Simulation summary

When the (111) surface of Ba2Zn3Si in Fmmm is calculated with r2SCAN, the surface energy γ is 0.56 J/m². We ran r2SCAN on the (061) face of Y2Cu2Ag intermetallic in Cmmm and found that its surface energy γ is 1.17 J/m². We ran r2SCAN on Ge5 O24 Sn1 Zn12(10-2) surface in P1 and found that its surface energy γ is 1.12 J/m². We ran r2SCAN on the (103) surface of LiNdTiO4 in P4/nmm and found that its surface energy γ is 1.04 J/m². When Cs1 N2 O6(001) surface in C2/c is calculated with r2SCAN (remark: perhaps lowered by a distortion), the surface energy γ is 0.11 J/m². We ran r2SCAN on the (10-11) face of strontium scandium boride SrSc17B36 in R-3m and found that its surface energy γ is 2.46 J/m². We ran r2SCAN on zirconium silicon sulfide(001) surface in P4/nmm and found that its surface energy γ is 0.36 J/m². When the (100) surface of Ba5Co4MnO14 in P21 is calculated with r²SCAN+U, the surface energy γ is 0.71 J/m². We ran r2SCAN on the (001) face of magnesium mercury cadmium sulfide Mg2HgCdS4 in I-42m and found that its surface energy γ is 0.48 J/m². When the (20-23) face of YRh2 intermetallic in P63/mmc is calculated with r²SCAN+rVV10, the surface energy γ is 2.18 J/m². We ran PBEsol on orthorhombic CaNbO3(111) surface and found that its surface energy γ is 1.44 J/m². When the (13-3) surface of Mg2CdSe3 in Cc is calculated with r²SCAN+rVV10, the surface energy γ is 0.58 J/m². We ran r2SCAN on the (11-20) surface of MgTa2N3 in P63/mcm and found that its surface energy γ is 2.38 J/m². When the (0001) surface of Y2PI2 in R-3m is calculated with r²SCAN+D4, the surface energy γ is 0.09 J/m². We ran r2SCAN on the (130) face of LiPdCd3 intermetallic in Cmcm and found that its surface energy γ is 0.88 J/m². When the (110) face of Hf2ReOs intermetallic in Fm-3m is calculated with r2SCAN, the surface energy γ is 2.84 J/m². We ran r2SCAN on the (111) face of silver beryllium tin arsenide AgBe16Sn15As32 in P-4 and found that its surface energy γ is 0.77 J/m². When C1 N2 V6(10-11) surface in P-31m is calculated with r2SCAN, the surface energy γ is 2.93 J/m². We ran r2SCAN on B2 Co1 Fe4 Si1(102) surface in I4/mcm and found that its surface energy γ is 2.20 J/m². We ran r2SCAN on Hf3 O8 Si1(001) surface in I-42m and found that its surface energy γ is 1.43 J/m². When the (10-12) face of hafnium antimonide Hf5Sb3 in P63/mcm is calculated with r2SCAN, the surface energy γ is 1.10 J/m². When the (10-14) surface of geikielite (MgTiO3) in R-3 is calculated with r²SCAN+rVV10, the surface energy γ is 1.36 J/m². When the (13-1) face of diopside (calcium magnesium disilicate) in C2/c is calculated with r2SCAN, the surface energy γ is 1.22 J/m². When the (310) face of PrRh2Zn4 intermetallic in P42/mnm is calculated with r2SCAN, the surface energy γ is 1.27 J/m². We ran r²SCAN+rVV10 on perovskite strontium tin oxide(100) surface in Pnma and found that its surface energy γ is 1.62 J/m². We ran r²SCAN+rVV10 on the (001) surface of AlAsTe in Pnma and found that its surface energy γ is 0.15 J/m². When As1 Sb2 Se1(01-12) surface in R-3m is calculated with r²SCAN+rVV10, the surface energy γ is 0.03 J/m². When the (01-12) face of scandium titanium tin boride Sc8Ti9SnB36 in R-3m is calculated with r2SCAN, the surface energy γ is 2.61 J/m². When the (001) face of calcium iron silicide CaFeSi in P4/nmm is calculated with r2SCAN, the surface energy γ is 0.49 J/m². When the (40-3) surface of Mg2Al7 in C2/m is calculated with r2SCAN, the surface energy γ is 0.93 J/m². We ran r2SCAN on the (131) surface of CaTi2O4 in Cmcm and found that its surface energy γ is 1.19 J/m². When the (21-34) surface of AgSn2P in R-3m is calculated with r2SCAN, the surface energy γ is 0.51 J/m².